Computed values

bixbyite In2O3 (Ia-3), interstitial N, net spin 2 μB at charge +1 and 1 μB at charge 0 | DD-r²SCAN (remark: from an extrapolated curve; such values missed their lab check) | relaxation energy in charge state 0, from the equilibrium geometry of charge state +1: 1.36 eV | Huang–Rhys factor in charge state 0, starting from the geometry of charge state +1: 32
4H-SiC (P63mc), vanadium (V, which isn't a vacancy) on Si's site next to a vacancy of C, on the hexagonal site of C and the quasi-cubic site of Si, net spin 1 μB at charge +2 and 2 μB at charge +1, in a metastable form at charge +1 | DD-r²SCAN (remark: such values missed their lab check) | relaxation energy in charge state +2, from the equilibrium geometry of charge state +1: 0.37 eV | Huang–Rhys factor in charge state +2, starting from the geometry of charge state +1: 6.6 | effective phonon energy ħΩ in charge state +2, along the +2/+1 configuration coordinate: 48 meV | relaxation energy in charge state +1, from the equilibrium geometry of charge state +2: 0.40 eV | Huang–Rhys factor in charge state +1, starting from the geometry of charge state +2: 7.2 | effective phonon energy ħΩ in charge state +1, along the +2/+1 configuration coordinate: 48 meV
HfZrO4 (Pc, No. 7), Al–H defect pair (Al(Zr)–H(i)), total magnetic moment 1 μB for q = -1 and 0 μB for q = -2, metastable configuration at q = -2 | r2SCAN (remark: one charge is never the lowest (negative U); one charge would lose its carrier to a band; such values missed their lab check) | relaxation energy in charge state -1, from the equilibrium geometry of charge state -2: 0.78 eV | Huang–Rhys factor in charge state -1, starting from the geometry of charge state -2: 22 | effective phonon energy ħΩ in charge state -1, along the -1/-2 configuration coordinate: 26 meV | effective phonon energy ħΩ in charge state -2, along the -1/-2 configuration coordinate: 27 meV
CuAu-ordered GaAlAs2, Fe atom occupying an Al lattice site (FeAl), alloy with an ordered atomic arrangement | DD-RSH-CAM (remark: unreliable, as a larger cell changes the relaxation energy greatly; this method missed its lab check on levels) | lattice relaxation energy for electron capture by the 0 charge state: 0.13 eV | mean phonon energy Eph for capture of an electron by the 0 charge state: 32 meV
beta-Si3N4 (P63/m, No. 176), Si–H defect pair (Si(N)–H(i)), N site, CN = 3 (Si), d_avg = 1.74 Å, M = 1 μB (q = +1), 0 μB (q = 0) | HISS (remark: one charge is never the lowest (negative U); such values missed their lab check) | relaxation energy in charge state +1, from the equilibrium geometry of charge state 0: 1.29 eV | Huang–Rhys factor in charge state +1, starting from the geometry of charge state 0: 25 | effective phonon energy ħΩ in charge state +1, along the +1/0 configuration coordinate: 45 meV | relaxation energy in charge state 0, from the equilibrium geometry of charge state +1: 1.59 eV | Huang–Rhys factor in charge state 0, starting from the geometry of charge state +1: 31 | effective phonon energy ħΩ in charge state 0, along the +1/0 configuration coordinate: 48 meV
zincblende SiGe, C–H defect pair (C(Si)–H(i)), chemically ordered alloy, total spin moment of 1 μ_B in the 0 charge state and 0 μ_B in the -1 charge state, with the -1 state in a metastable geometry | HSE06 (remark: the same atoms are lower as another defect; such values missed their lab check) | relaxation energy in charge state 0, from the equilibrium geometry of charge state -1: 0.22 eV | Huang–Rhys factor in charge state 0, starting from the geometry of charge state -1: 15 | effective phonon energy ħΩ in charge state 0, along the 0/-1 configuration coordinate: 15 meV | relaxation energy in charge state -1, from the equilibrium geometry of charge state 0: 0.15 eV | Huang–Rhys factor in charge state -1, starting from the geometry of charge state 0: 11 | effective phonon energy ħΩ in charge state -1, along the 0/-1 configuration coordinate: 14 meV
wurtzite GaN (P63mc, No. 186), F–Mn defect pair (FN–MnGa), net spin moment: 4 μB for charge +2, 5 μB for charge +1 | HISS (remark: such values missed their lab check) | relaxation energy in charge state +2, from the equilibrium geometry of charge state +1: 0.74 eV | Huang–Rhys factor in charge state +2, starting from the geometry of charge state +1: 15 | effective phonon energy ħΩ in charge state +2, along the +2/+1 configuration coordinate: 45 meV | relaxation energy in charge state +1, from the equilibrium geometry of charge state +2: 0.88 eV | Huang–Rhys factor in charge state +1, starting from the geometry of charge state +2: 18 | effective phonon energy ħΩ in charge state +1, along the +2/+1 configuration coordinate: 46 meV
CaF2 (Fm-3m), Na on Ca's site, net spin 2 μB at charge +1 and 1 μB at charge 0 | DD-r²SCAN (remark: such values missed their lab check) | relaxation energy in charge state +1, from the equilibrium geometry of charge state 0: 2.56 eV | relaxation energy in charge state 0, from the equilibrium geometry of charge state +1: 3.82 eV
tetragonal SrTiO3 (I4/mcm), Au on Ti's site, net spin 1 μB at charge -2 and 0 μB at charge -3 | HSE06 (remark: one charge is never the lowest (negative U); depends on the cell's size; may include a distortion of the host itself; such values missed their lab check) | relaxation energy in charge state -2, from the equilibrium geometry of charge state -3: 1.53 eV | relaxation energy in charge state -3, from the equilibrium geometry of charge state -2: 1.78 eV
rutile SnO2 (P42/mnm, No. 136), Zn atom occupying a Sn lattice site (ZnSn), net spin moment: 3 μB for charge +1, 2 μB for charge 0 | HISS (remark: the same atoms are lower as another defect; such values missed their lab check) | relaxation energy in charge state +1, from the equilibrium geometry of charge state 0: 1.35 eV | Huang–Rhys factor in charge state +1, starting from the geometry of charge state 0: 45 | effective phonon energy ħΩ in charge state +1, along the +1/0 configuration coordinate: 26 meV | relaxation energy in charge state 0, from the equilibrium geometry of charge state +1: 1.38 eV | Huang–Rhys factor in charge state 0, starting from the geometry of charge state +1: 42 | effective phonon energy ħΩ in charge state 0, along the +1/0 configuration coordinate: 29 meV
InGaZnO4 (P2/m, No. 10), N–Zn defect pair (NO–ZnGa), cation-ordered structure, O site coordinated by 2 Ga + 2 Zn, average distance 1.99 Å, total magnetic moment 2 μB for q = 0 and 1 μB for q = -1, metastable configuration for q = -1 | HISS (remark: one charge is never the lowest (negative U); the pair isn't bound at some charges; such values missed their lab check) | relaxation energy in charge state 0, from the equilibrium geometry of charge state -1: 0.94 eV | Huang–Rhys factor in charge state 0, starting from the geometry of charge state -1: 26 | effective phonon energy ħΩ in charge state 0, along the 0/-1 configuration coordinate: 30 meV | relaxation energy in charge state -1, from the equilibrium geometry of charge state 0: 1.10 eV | Huang–Rhys factor in charge state -1, starting from the geometry of charge state 0: 28 | effective phonon energy ħΩ in charge state -1, along the 0/-1 configuration coordinate: 35 meV
zinc-blende InP (F-43m), Pt on In's site, net spin 3 μB at charge 0 and 2 μB at charge -1 | HISS (remark: the spin is unsure; such values missed their lab check) | relaxation energy in charge state 0, from the equilibrium geometry of charge state -1: 0.24 eV | Huang–Rhys factor in charge state 0, starting from the geometry of charge state -1: 19 | effective phonon energy ħΩ in charge state 0, along the 0/-1 configuration coordinate: 12 meV | relaxation energy in charge state -1, from the equilibrium geometry of charge state 0: 0.20 eV | Huang–Rhys factor in charge state -1, starting from the geometry of charge state 0: 16 | effective phonon energy ħΩ in charge state -1, along the 0/-1 configuration coordinate: 11 meV
diamond cubic Si (Fd-3m, No. 227), Ge–N defect pair (Ge(Si)–N(i)), net spin moment: 0 μB for charge +1, 1 μB for charge 0 | HSE06 (remark: such values missed their lab check) | relaxation energy in charge state +1, from the equilibrium geometry of charge state 0: 0.19 eV | Huang–Rhys factor in charge state +1, starting from the geometry of charge state 0: 10 | effective phonon energy ħΩ in charge state +1, along the +1/0 configuration coordinate: 18 meV | relaxation energy in charge state 0, from the equilibrium geometry of charge state +1: 0.10 eV | Huang–Rhys factor in charge state 0, starting from the geometry of charge state +1: 4.8 | effective phonon energy ħΩ in charge state 0, along the +1/0 configuration coordinate: 22 meV
wurtzite AlN (P63mc), Ca on Al's site next to interstitial H, net spin 1 μB at charge +1 and 0 μB at charge 0 | DD-r²SCAN (remark: such values missed their lab check) | relaxation energy in charge state +1, from the equilibrium geometry of charge state 0: 0.84 eV | Huang–Rhys factor in charge state +1, starting from the geometry of charge state 0: 15 | effective phonon energy ħΩ in charge state +1, along the +1/0 configuration coordinate: 50 meV | relaxation energy in charge state 0, from the equilibrium geometry of charge state +1: 0.91 eV | Huang–Rhys factor in charge state 0, starting from the geometry of charge state +1: 15 | effective phonon energy ħΩ in charge state 0, along the +1/0 configuration coordinate: 53 meV
monoclinic ZrO2, vanadium atom occupying a Zr lattice site, net spin moment: 1 μB for charge 0, 2 μB for charge -1 | r2SCAN (remark: such values missed their lab check) | relaxation energy in charge state 0, from the equilibrium geometry of charge state -1: 0.94 eV | Huang–Rhys factor in charge state 0, starting from the geometry of charge state -1: 18 | effective phonon energy ħΩ in charge state 0, along the 0/-1 configuration coordinate: 45 meV | relaxation energy in charge state -1, from the equilibrium geometry of charge state 0: 1.05 eV | Huang–Rhys factor in charge state -1, starting from the geometry of charge state 0: 21 | effective phonon energy ħΩ in charge state -1, along the 0/-1 configuration coordinate: 44 meV
α-Al2O3 (R-3c), Hg on Al's site, net spin 0 μB at charge -1 and 1 μB at charge -2 | DD-r²SCAN (remark: such values missed their lab check) | relaxation energy in charge state -1, from the equilibrium geometry of charge state -2: 1.47 eV | Huang–Rhys factor in charge state -1, starting from the geometry of charge state -2: 28 | effective phonon energy ħΩ in charge state -1, along the -1/-2 configuration coordinate: 45 meV | relaxation energy in charge state -2, from the equilibrium geometry of charge state -1: 1.41 eV | Huang–Rhys factor in charge state -2, starting from the geometry of charge state -1: 28 | effective phonon energy ħΩ in charge state -2, along the -1/-2 configuration coordinate: 42 meV
cubic diamond (C), Ir substitutional (IrC), net spin moment: 1 μB for charge 0, 0 μB for charge -1 | DD-r²SCAN (remark: such values missed their lab check) | relaxation energy in charge state 0, from the equilibrium geometry of charge state -1: 0.23 eV | Huang–Rhys factor in charge state 0, starting from the geometry of charge state -1: 8.9 | effective phonon energy ħΩ in charge state 0, along the 0/-1 configuration coordinate: 25 meV | relaxation energy in charge state -1, from the equilibrium geometry of charge state 0: 0.26 eV | Huang–Rhys factor in charge state -1, starting from the geometry of charge state 0: 9.3 | effective phonon energy ħΩ in charge state -1, along the 0/-1 configuration coordinate: 28 meV
A-type La2O3, Co atom occupying a La lattice site (CoLa), net spin moment: 5 μB for charge +1, 4 μB for charge 0 | HSE06 (remark: such values missed their lab check) | relaxation energy in charge state +1, from the equilibrium geometry of charge state 0: 1.06 eV | Huang–Rhys factor in charge state +1, starting from the geometry of charge state 0: 28 | effective phonon energy ħΩ in charge state +1, along the +1/0 configuration coordinate: 32 meV | relaxation energy in charge state 0, from the equilibrium geometry of charge state +1: 1.11 eV | Huang–Rhys factor in charge state 0, starting from the geometry of charge state +1: 31 | effective phonon energy ħΩ in charge state 0, along the +1/0 configuration coordinate: 31 meV
cubic ZnSe, Se-on-Zn antisite (SeZn), net spin moment: 1 μB for charge +1, 0 μB for charge 0 | HISS (remark: such values missed their lab check) | relaxation energy in charge state +1, from the equilibrium geometry of charge state 0: 0.42 eV | Huang–Rhys factor in charge state +1, starting from the geometry of charge state 0: 26 | effective phonon energy ħΩ in charge state +1, along the +1/0 configuration coordinate: 15 meV | relaxation energy in charge state 0, from the equilibrium geometry of charge state +1: 0.59 eV | Huang–Rhys factor in charge state 0, starting from the geometry of charge state +1: 35 | effective phonon energy ħΩ in charge state 0, along the +1/0 configuration coordinate: 16 meV
ferroelectric orthorhombic HfO2, Mg atom occupying a Hf lattice site (MgHf), net spin moment: 0 μB for charge 0, 1 μB for charge -1 | HSE06 (remark: one charge is never the lowest (negative U); from an extrapolated curve; such values missed their lab check) | relaxation energy in charge state 0, from the equilibrium geometry of charge state -1: 3.06 eV
Ge-I, N–Sn defect pair (NGe–SnGe), net spin moment: 0 μB for charge +1, 1 μB for charge 0 | HISS (remark: such values missed their lab check) | relaxation energy in charge state +1, from the equilibrium geometry of charge state 0: 0.04 eV | Huang–Rhys factor in charge state +1, starting from the geometry of charge state 0: 1.9 | effective phonon energy ħΩ in charge state +1, along the +1/0 configuration coordinate: 19 meV | relaxation energy in charge state 0, from the equilibrium geometry of charge state +1: 0.03 eV | Huang–Rhys factor in charge state 0, starting from the geometry of charge state +1: 1.8 | effective phonon energy ħΩ in charge state 0, along the +1/0 configuration coordinate: 19 meV
wurtzite ZnO (P63mc), P on O's site, net spin 1 μB at charge +2 and 0 μB at charge +1 | HISS (remark: one charge is never the lowest (negative U); such values missed their lab check) | relaxation energy in charge state +2, from the equilibrium geometry of charge state +1: 1.01 eV | Huang–Rhys factor in charge state +2, starting from the geometry of charge state +1: 52 | effective phonon energy ħΩ in charge state +2, along the +2/+1 configuration coordinate: 16 meV | relaxation energy in charge state +1, from the equilibrium geometry of charge state +2: 0.96 eV | Huang–Rhys factor in charge state +1, starting from the geometry of charge state +2: 51 | effective phonon energy ħΩ in charge state +1, along the +2/+1 configuration coordinate: 16 meV
zincblende GaAs (F-43m, No. 216), Bi atom occupying a Ga lattice site (BiGa), net spin moment: 0 μB for charge +2, 1 μB for charge +1 | HISS (remark: such values missed their lab check) | relaxation energy in charge state +2, from the equilibrium geometry of charge state +1: 0.14 eV | Huang–Rhys factor in charge state +2, starting from the geometry of charge state +1: 6.4 | effective phonon energy ħΩ in charge state +2, along the +2/+1 configuration coordinate: 21 meV | relaxation energy in charge state +1, from the equilibrium geometry of charge state +2: 0.15 eV | Huang–Rhys factor in charge state +1, starting from the geometry of charge state +2: 6.8 | effective phonon energy ħΩ in charge state +1, along the +2/+1 configuration coordinate: 22 meV
beta-Ga2O3 (C2/m, No. 12), Sr atom occupying a Ga lattice site (SrGa), Ga site, CN = 6 (O), d_avg = 2.00 Å, M = 1 μB (q = 0), 0 μB (q = -1) | HISS (remark: the same atoms are lower as another defect; such values missed their lab check) | relaxation energy in charge state 0, from the equilibrium geometry of charge state -1: 1.27 eV | Huang–Rhys factor in charge state 0, starting from the geometry of charge state -1: 36 | effective phonon energy ħΩ in charge state 0, along the 0/-1 configuration coordinate: 30 meV | relaxation energy in charge state -1, from the equilibrium geometry of charge state 0: 1.46 eV | Huang–Rhys factor in charge state -1, starting from the geometry of charge state 0: 35 | effective phonon energy ħΩ in charge state -1, along the 0/-1 configuration coordinate: 37 meV
MgO (Fm-3m, No. 225), B atom occupying a Mg lattice site (BMg), net spin moment: 1 μB for charge 0, 0 μB for charge -1 | HSE06 (remark: from an extrapolated curve; such values missed their lab check) | relaxation energy in charge state -1, from the equilibrium geometry of charge state 0: 1.64 eV